DFT results

Task: estimate the PBE0-D3(BJ) result for gaseous [ZnBr2]2.
Answer: shortest Zn-Br distance (centre to ligand) 2.231 Å, longest Zn-Br distance (centre to ligand) 2.415 Å, intrinsic atomic orbital charge on the central Zn 1.29 e, Bader charge on the central Zn 1.02 e and distance between the two central atoms 3.196 Å